Compound, Space group, Case, Theory, Result
Be₂Zn₃CdSe₂S₂Te₂, P1, -, r²SCAN+SOC, enthalpy of formation -0.73 eV/atom
ordered Cd₀.₅Zn₀.₅Se, R3m, (0001)-plane biaxial strain: -1%, SevenNet-l3i5 (machine-learned potential), E_strained − E_unstrained 1.406 meV atom⁻¹; half-trace of the in-plane stress tensor (compression negative) -0.847 GPa
CaPb₂SnTe₄, P2/m, +1.2% axial strain in the [001] direction, r2SCAN meta-GGA, atomic volume 34.0 A^3/atom
CaIn₂PbBr₆, R3, +1.5% axial strain in the [0001] direction, r2SCAN meta-GGA, average transverse strain -0.449 %